Computed values

* In2 O5 Sn1 in Cmcm: r2SCAN slope of Eg versus pressure 38.8 meV/GPa, calculated derivative of the band gap with respect to ln V -6.25 eV, calculated aV (lowest direct gap) -6.97 eV, bulk modulus (K) 161 GPa
* Ga3 Nb1 Zn3 in R3̄m: r2SCAN cell volume per atom 16.7 Å3/atom
* Ba₂BiCmO₆ in P2₁/c: r2SCAN avg. Bader vol. (Ba) 23.9 Å^3, avg. Bader vol. (Bi) 12.5 Å^3, ⟨V_Bader⟩(Cm) 16.4 Å^3, avg. Bader vol. (O) 14.7 Å^3
* C₃H₆O₂ in P2₁/c: r2SCAN+rVV10 electron DOS effective mass 2.9 mₑ, Nc at room temperature 1.3e+20 cm^-3, energy separation to the next conduction band 0.17 eV, hole mass 5.9 mₑ, DOS effective mass m*_DOS (holes) 7.0 mₑ, effective density of states in the valence band at room temperature 4.6e+20 cm^-3
* Fe2 In5 Zr4 in P2/m: r2SCAN bulk modulus 94 GPa
* hR24-tungsten triboride in R3̄m: r2SCAN avg. Bader vol. (W) 11.8 Å^3, avg. Bader vol. (B) 8.2 Å^3
* CaRh2Zn9 in I41/amd: r2SCAN CIELAB lightness 82, CIELAB red-green coordinate a* 0.00, CIE 1976 b* coordinate 2, CIELAB chroma C* 2
* FeGaF5 in C2/m: r2SCAN+U calculated Eg^dir 3.10 eV
* Ag1 F12 Rb2 Sc3 in R3̄m: r2SCAN Rb 4p electron count per atom (filled states) 6.0, mean energy of the filled rubidium 4p states measured from the valence band edge -9.31 eV, Ag 4d electron count per atom (filled states) 10, mean energy of the filled silver 4d states measured from the valence band edge -0.53 eV, Sc 3d electron count per atom (filled states) 1.0, mean energy of the filled scandium 3d states measured from the valence band edge -4.66 eV
* C₆H₈O₄ in P1̄: r2SCAN+rVV10 shifted to the HSE06 gap static refractive index n(0) 1.65, ion-clamped dielectric constant 2.71, n at 589 nm 1.67, birefringence in the long-wavelength limit 0.339, optical birefringence at 589 nm 0.382, Abbe number 31
* F1 K2 Rb1 Se1 in P4/mmm: r2SCAN+rVV10 formation enthalpy -1.95 eV atom⁻¹
* Cs2SrCrCl6 in I4/mmm: r2SCAN+U+rVV10 shifted to the HSE06 gap photon energy at which the direct absorption coefficient reaches 1 μm⁻¹ 3.25 eV, calculated absorption onset energy minus bandgap 0.18 eV, photon energy at which the direct absorption coefficient reaches 10 μm⁻¹ 6.35 eV, coefficient of direct absorption for 589 nm light 0.00 per μm, ideal solar conversion efficiency of a 0.5 micron thick PV cell without phonon-assisted absorption 1.1 %
* Ba3 Ca1 O9 Ru2 in P3̄m1: r2SCAN formation enthalpy -2.38 eV atom⁻¹
* Li1 O2 Tl3 in C2/m: r2SCAN+rVV10 avg. Bader vol. (Li) 2.9 Å^3, avg. Bader vol. (Tl) 28.1 Å^3, avg. Bader vol. (O) 14.7 Å^3
* Ba2 Ga4 Rh5 in Fmmm: r2SCAN formation enthalpy -0.67 eV atom⁻¹
* MnPt5Ag2 in I4/mmm: r2SCAN real part of the dielectric function at 633 nm -10, Im(ε) at 633 nm 23